WC run on triclinic Ag2Al2S2TeSe (P1) (remark: doubtful: it includes the strain energy of another functional's geometry) finished: energy of mixing from AgAlSTe and AgAlSSe in the Cc structure = 4.977 meV/atom